Computed values

Compound	Symmetry	System	Functional	Result
Ru6Co4CuNi	P3m1, No. 156	1 + 1 superlattice	GGA-PBEsol	density 10.95 g/cm³; mean distance to the nearest neighbour 2.502 Å; lattice constant a 2.628 Å; lattice constant c 24.46 Å; mean distance from Ni to its 12 nearest neighbours 2.566 Å; mean distance from Cu to its 12 nearest neighbours 2.604 Å
Nb3V3Ru2	C2/m, No. 12	2 + 2 superlattice	GGA-PBEsol	formation energy -0.2 eV/atom